Simulation summary

[HSE06+SOC] AlN/In0.0625Al0.9375N on Al0.5Ga0.5N(0001) (remark: this method failed a lab check: barrier for holes): valence band offset ΔEv (positive if lower in the second layer) = 0.0110 eV
[r2SCAN+rVV10] InGaSb2 (100) [zincblende (110)] with a NiF2 (100) overlayer: interface separation energy = 0.758 J m-2, closest atomic contact across the interface = 2.06 Å, dipole potential step across the interface = 0.860 eV
[DFT-r2SCAN] Zr3InC2 MAX phase: formation energy per atom = -0.92 eV per atom
[dielectric-dependent PBE0] film of Ta0.7La0.3O2.2 on 4H-SiC (remark: a learned potential made the glass): calculated gate dielectric bandgap = 5.72 eV
[a dielectric-dependent hybrid+SOC] β-(Al0.125Ga0.875)2O3–β-Ga2O3 heterointerface grown on β-Al0.5In0.25Ga1.25O3(001): conduction band offset ΔEc (positive if lower in the first layer) = -0.180 eV, calculated band gap Eg of the first layer = 5.15 eV, calculated band gap Eg of the second layer = 4.97 eV
[r2SCAN+rVV10 with HSE06 band edges] KCuO2 (010)/LiF (100): valence band offset ΔEv (positive if lower in the substrate) = 4.77 eV, conduction band offset ΔEc (positive if lower in the substrate) = -4.14 eV
[r2SCAN+rVV10] Cu (111) with a WB2 (0001) overlayer, fit 3: interface separation energy = 4.31 J m-2, closest atomic contact across the interface = 2.48 Å, contact potential difference Φ(film) − Φ(substrate) = -0.0397 eV
[r2SCAN+rVV10] Pnma SrZrO3(010) on Cmce LaOS(201): interface separation energy = 1.32 J m-2, closest atomic contact across the interface = 2.03 Å, dipole potential step across the interface = -0.595 eV
[HSE06+SOC] InGaP (In content 50%)–In0.75Ga0.25As0.0625P0.9375 heterointerface grown on GaAs(001): conduction band offset ΔEc (positive if lower in the first layer) = -0.256 eV, valence band offset ΔEv (positive if lower in the second layer) = -0.151 eV, calculated band gap Eg of the first layer = 1.94 eV, calculated band gap Eg of the second layer = 1.53 eV
[r2SCAN+rVV10] SrTa4O11 (10-12) with a Ni3Se2 (01-12) overlayer (remark: this method failed a lab check: work of separation): interface separation energy = 0.521 J m-2
[r2SCAN+rVV10] RhSi (100) with a Hf (0001) overlayer, fit 4: interface separation energy = 3.98 J m-2, closest atomic contact across the interface = 2.49 Å, contact potential difference Φ(film) − Φ(substrate) = -0.0818 eV
[r2SCAN+rVV10] CaUO4 (01-12) with a V2AlC (0001) overlayer: closest atomic contact across the interface = 1.96 Å, dipole potential step across the interface = 0.472 eV